GaAl4As5 (Cm) was studied in PET-MAD-S 1.6 (machine-learned potential), where its Debye temperature derived from elastic moduli equals 367.2 K.

Within MACE-MPA-0 (machine-learned potential), Mg<sub>2</sub>Sc<sub>2</sub>Ni (I4/mmm, #139) ((001)-plane biaxial strain: -1%) is found to have a volume per atom of 20.3 Å^3/atom.

Within r²SCAN+SOC, Hf<sub>2</sub>CO (P4/mmm, #123) is found to have a near-Fermi-level density of states (DOS, window half-width ≈ 0.2 eV) of 0.320 states/eV per atom.

Within rVV10, rhombohedral Bi<sub>2</sub>Te<sub>3</sub> (uniaxially strained by -1.5% along [11-20]) is found to have a lowest zone-centre optic mode frequency (negative when imaginary) of 37.93 cm-1.

Within r²SCAN+SOC, Y<sub>2</sub>Si<sub>3</sub>Al<sub>3</sub> (Pmmm, #47) is found to have an enthalpy of formation of -0.31 eV per atom.

ordered Ta<sub>0.5</sub>Nb<sub>0.5</sub>Mo<sub>5</sub> (C2/m, #12) was studied in HSE12s, where its volume per atom equals 15.7 Å^3/atom.

AgI (Cmme, #67) was studied in rVV10, where its lowest zone-centre optic mode frequency (negative when imaginary) equals -25.62 cm-1.

Within MGGAC, Al<sub>2</sub>STe<sub>2</sub> (Imm2, #44) is found to have a conduction-band effective mass of 0.40 mₑ.

Within DFT-PBEsol, Cu<sub>5</sub>As (Cmmm, #65) is found to have a lowest zone-centre optic mode frequency (negative when imaginary) of 105.6 cm-1.

BeCd<sub>3</sub>S<sub>2</sub>Se<sub>2</sub> (R3m, #160) ((10-10)-plane biaxial strain: -0.5%) was studied in DFT-HSE06, where its theoretical direct band gap equals 1.843 eV.

Within DFT-PBEsol, Ca2GeSe4 (Ama2) is found to have a B<sub>0</sub> of 35 GPa.

Sn<sub>2</sub>PtS<sub>5</sub>Se (P3m1, #156) was studied in r²SCAN+rVV10, where its lowest zone-centre optic mode frequency (negative when imaginary) equals 22.93 cm-1.